Calculated properties

According to DFT-r2SCAN, Zr2Mn3Ni4 [C2/m] has a bulk modulus of 136 GPa.
At the DFT-r2SCAN level, CuIn2PSe2 [I-4m2] shows a formation energy of -0.5 eV/atom.
According to DFT-r2SCAN, TaVNi [Amm2] has a volume of 14 Å³/atom.
At the DFT-r2SCAN level, RbBa2Bi3O9 [P-3m1] shows a density of 7.78 g/cm³, an energy above competing phases of -5 meV/atom, a cohesive energy of 4.25 eV/atom and a states at Fermi level of 0.09 per eV per atom.
At the DFT-r2SCAN level, the (010) surface of HfNbNi6 [Pmm2] shows an adsorption energy of whole H2O in r2SCAN of -1.03 eV.
At the DFT-r2SCAN level, ZrMoN2 [Pnma] (elements: metals) shows an energy of the cheapest swap of two unlike atoms of 2.32 eV.
At the HSE06, as a correction to r2SCAN+rVV10 level, the GeS2(100) surface [P21/c] shows an ionisation energy by HSE06 of 7.06 eV and an electron affinity by HSE06 at the most stable face of 3.69 eV.
At the DFT-r2SCAN level, the BaAg3Cd2(21-31) surface [P6/mmm] shows a surface energy of 0.7 J/m2.
At the DFT-r2SCAN level, Sc32CSe8S24 [Fmm2] (no spin) shows a volume of 18 Å³/atom.
According to r2SCAN+rVV10, PrScSi [I4/mmm] has a bulk modulus of 72 GPa.
According to DFT-r2SCAN, Ta2Be17 [R-3m] has a volume of 9 Å³/atom.
At the r2SCAN+rVV10 level, the Ca3Bi2O(110) surface [Pbam] shows a work function of 3.8 eV.